First-principles data

Compound, Space group, System, Theory, Result, measured
Ag3O, P-31m, -, GGA-PBEsol, ΔEf -0.1 eV atom⁻¹, -
MnAl (manganese aluminum), "Pm-3m, cubic", -, vdW-DF-cx, density of states within about 0.4 eV of the Fermi energy 1.002 states/eV per atom; spin polarisation near the Fermi level -76.56 %; maximum local spin moment 1.813 μB, "MnAl (τ, P4/mmm): ordered moment = 1.94 μB (for Mn)"
(110) Mg₃Sc₄Rh surface, "P4/mmm, tetragonal", d_slab = 11.5 Å, GGA-PBEsol, workfunction 3.6 eV, -
TiAuZn₂, "F-43m, cubic", -, PET-OMat-S (machine-learned potential), Voigt–Reuss–Hill shear modulus 27.35 GPa; Young's modulus E in the Hill approximation 75.99 GPa; second-order elastic constant C11 122.7 GPa; second-order elastic constant C12 110.3 GPa; second-order elastic constant C44 64.52 GPa; ν (Hill average) 0.389, -